r2SCAN predicts that 4H-SiC(000-1) with a Cr2AlC overlayer has an interface energy per unit area of 1.74 J m-2.